Calculated properties

Crystal  Space group  System  Theory  Remark  Fermi contact contribution to the ⁶³Cu hyperfine coupling [MHz]
sapphire (Al₂O₃)  -  pair made of an interstitial copper atom and gallium incorporated on the aluminum sublattice, charge 0, spin 1/2, about C3 symmetry, nucleus: Cu with 1 Ga at 2.10 Å, 6 O at 2.12 to 2.17 Å and 1 Al at 2.28 Å, part of the defect, 2.1 Å from the atom with the most spin  HSE06  transition-metal guests' couplings missed their lab check; this charge is never the stable one; much of the isotropic part may be the PAW potential's error; the orbital term is left out, and may be large  957
monoclinic HfO₂  P2₁/c  pair made of an interstitial copper atom and lanthanum incorporated on the hafnium sublattice, charge +1, spin 1/2, about C1 symmetry, nucleus: Cu with 4 O at 1.91 to 1.92 Å and 2 Hf at 2.56 Å, part of the defect and with the most spin  DD-PBE0 on HSE06 geometries  transition-metal guests' couplings missed their lab check; much of the isotropic part may be the PAW potential's error; the orbital term is left out, and may be large  -365
quartz (SiO₂)  P3₂21  pair made of an interstitial copper atom and sulfur incorporated on the oxygen sublattice, charge 0, spin 1/2, about C1 symmetry, nucleus: Cu with 2 O at 2.15 to 2.22 Å, 1 S at 2.22 Å and 1 Si at 2.26 Å, part of the defect and with the most spin  PBEsol on HSE06 geometries  transition-metal guests' couplings missed their lab check; this charge is never the stable one; much of the isotropic part may be the PAW potential's error; the orbital term is left out, and may be large  1434